First-principles data

| crystal | symmetry | case | method | remark | result |
|---|---|---|---|---|---|
| CaTi2Pt3 | P4/mmm, tetragonal | - | SevenNet-0 (machine-learned potential) | doubtful: it relaxed to a cell whose proportions differ from the given one's by over 8% | enthalpy of formation -0.95 eV per atom |
| In3GaSe4 | R3m, rhombohedral | ε_[11-20] = -1.6%, uniaxial | r²SCAN+D3(BJ) | - | computed band-gap energy 0.91 eV |
| Li4SrSb2 | R-3m, rhombohedral | - | GGA-PBEsol | - | CBM effective mass 0.35 m0 |
| LiAuO2 | Cmcm, orthorhombic | - | r²SCAN | - | CBM effective mass 0.86 m0 |
| CaPdAuZn | R3m, rhombohedral | keeping the CaPdCuZn lattice | HSE | - | computed band-gap energy 0.00 eV |
| TiSnPtS6 | R3 | at 6 GPa | r²SCAN+D3(BJ) | - | relative volume variation -11.58 % |
| MgCdS2 | R3m, rhombohedral | - | PBEsol on HSE06 bands + spin-orbit coupling | doubtful | electron mobility averaged over all directions at 300 K 283.2 cm2/V·s; μn (⊥ c, T = 300 K) 287.1 cm2/V·s; c-axis electron mobility at 300 K 275.4 cm2/V·s; mean mobility of electrons parallel to the strained plane at T = 300 K 287.1 cm2/V·s; out-of-plane component of the electron mobility μn under in-plane strain (300 K) 275.4 cm2/V·s; hole mobility at 300 K averaged over x, y and z 19.49 cm2/V·s |
| LaScAu2O6 | P2/m, monoclinic | - | vdW-DF-C09 | doubtful: it includes the strain energy of another functional's geometry | enthalpy of formation -1.83 eV per atom |
| Ba3SiS4O | R3m, rhombohedral | - | HSE | without LO-TO splitting | highest phonon wavenumber at q = 0 (without LO–TO splitting) 895 cm⁻¹ |
| KRhS2 | R-3m | - | RPA@r²SCAN | - | enthalpy of formation -0.97 eV per atom |
| InS (indium monosulfide) | Pnnm, orthorhombic | (001) plane strained biaxially by +0.5% | MACE-MPA-0 (machine-learned potential) | - | strain energy 0.357 meV per atom; average in-plane normal stress (+ tensile, − compressive) 0.456 GPa |
| RbSnH | P21/m | on the lattice of KSnH | HSE | - | computed band-gap energy 1.06 eV |